Computed values

Pb3SnS4 [Cmmm]
functional: GGA-PBEsol
volume: 25.2 Å³ per atom

CsNbCl3 [P63/mmc], on the lattice of CsVCl3
functional: LDA
remark: doubtful: the k-mesh, or the interpolation on it, may be too coarse
density of states within about 0.2 eV of the Fermi level: 0.616 states/eV per atom

MgZnSe2 [#26]
functional: GGA-PBEsol
theoretical band gap: 1.81 eV

Lu3In5 [#65]
functional: LDA
theoretical band gap: 0.00 eV